Simulation summary

[vdW-DF3-opt1] LaSc2BiO6 (Pmm2, #25), Bi-site Pb, sublattice concentration 1/4: substitution energy E_sub = 1.48 eV
[HSE06] Cr3C2 (Cmcm, #63), Cr-site Cu (site 1 of 2), sublattice concentration 1/18: substitution energy E_sub = 1.21 eV
[PBEsol] ordered Hf0.5Zr0.5Ir3 (P4/mmm, #123), Zr-site vanadium, sublattice concentration 1/4: substitution energy E_sub = 1.04 eV
[PET-OMat-S (machine-learned potential)] β-CuCNS (P63mc, #186), Cu-site Al, sublattice concentration 1/18: substitution energy E_sub = -0.11 eV
[rev-vdW-DF2] Mn2Ir2Co2GaSi (P-4m2, #115), Ga-site In, sublattice concentration 1/4 (remark: doubtful: it includes the strain energy of another functional's geometry): substitution energy E_sub = 1.17 eV
[SCAN+rVV10] Al3B2P5 (R3m), Pb substituting for Al (site 2 of 3), 1 in 9 (remark: doubtful: it includes the strain energy of another functional's geometry): substitution energy E_sub = 3.51 eV
[PET-MAD-S 1.6 (machine-learned potential)] SnTe (Pnma, #62), Sn-site Pb, sublattice concentration 1/16 (remark: doubtful: it includes the strain energy of another functional's geometry): substitution energy E_sub = -0.41 eV
[HSE06] ordered Hf0.5Ti0.5SiO4 (Pm, #6), O-site N (site 8 of 8), sublattice concentration 1/32: substitution energy E_sub = 4.64 eV